DFT results

H(ads) on Ru(10-15) precovered by 1,3-cyclohexadiene at 1.2 molecules per nm² (1.69 nm² cell, chd: 1,3-cyclohexadiene) was studied in rev-vdW-DF2 (remark: this method missed its lab check on clean surfaces; the clean surface's cell may differ in width), where its coverage-induced change in adsorption energy from the clean surface (positive if weaker) equals 0.01 eV.